Calculated properties

According to HSE06, K2SiH6 (P-3m1) has a theoretical width of the largest electronic gap close to EF of 2.749 eV and a theoretical energy of the lowest unoccupied state relative to the highest occupied state of 2.749 eV. At the HSE03 level, Zn_{Ge} in GeCu2O4 (C2/c, #15) (1 of 4 replaced) (remark: doubtful) shows a theoretical width of the largest electronic gap close to EF of 1.249 eV. According to r2SCAN+rVV10, orthorhombic indium vanadate has a theoretical width of the largest electronic gap close to EF of 3.575 eV and a theoretical energy of the lowest unoccupied state relative to the highest occupied state of 3.575 eV. According to PBEsol, As_{Te} (site 2 of 3) in a sheet of bismuth telluride (1 of 18 replaced) has a theoretical width of the largest electronic gap close to EF of 1.042 eV and a theoretical energy of the lowest unoccupied state relative to the highest occupied state of 0.000 eV. At the DD-RSH-CAM level, the rubidium cadmium indium chloride RbCdInCl6 (P312, #149) shows a theoretical width of the largest electronic gap close to EF of 7.308 eV and a theoretical energy of the lowest unoccupied state relative to the highest occupied state of 7.308 eV. At the r2SCAN+D3(BJ) level, P_{S} in Sn2TeS6 (P-31m, #162) (1 of 18 replaced) shows a theoretical width of the largest electronic gap close to EF of 0.832 eV and a theoretical energy of the lowest unoccupied state relative to the highest occupied state of 0.000 eV. According to TPSSh, neutral V_{S} (site 3 of 3) in lead cadmium sulfide Pb3Cd2S5 (C2/m, #12) (periodic cell with 30 atoms) has a theoretical width of the largest electronic gap close to EF of 0.860 eV and a theoretical energy of the lowest unoccupied state relative to the highest occupied state of 0.860 eV. According to DD-RSH-CAM+SOC, Zn20S4TeSe15 (P1, #1) has a theoretical width of the largest electronic gap close to EF of 2.661 eV and a theoretical energy of the lowest unoccupied state relative to the highest occupied state of 2.661 eV. According to HSE06, Br_{S} (site 6 of 7) in a sheet of Hf5S7Se3 (1 of 14 replaced) has a theoretical width of the largest electronic gap close to EF of 1.533 eV and a theoretical energy of the lowest unoccupied state relative to the highest occupied state of 0.000 eV. According to HSE06, Cd4Zn2S3Te3 (P1, #1) has a theoretical width of the largest electronic gap close to EF of 0.996 eV and a theoretical energy of the lowest unoccupied state relative to the highest occupied state of 0.996 eV. According to HSE06, Bi_{Cd} (next to 4 Se) in MgCd4S3Se2 (Cm, #8) (1 of 12 replaced) has a theoretical width of the largest electronic gap close to EF of 1.001 eV, a theoretical energy of the lowest unoccupied state relative to the highest occupied state of 0.546 eV, a total magnetization of the cell of 1 μB and a largest atomic spin magnetic moment of 0.329 μB. At the HSE06 level, the gallium aluminum antimonide Ga5Al3Sb8 (Cm, #8) shows a theoretical width of the largest electronic gap close to EF of 1.030 eV and a theoretical energy of the lowest unoccupied state relative to the highest occupied state of 1.030 eV.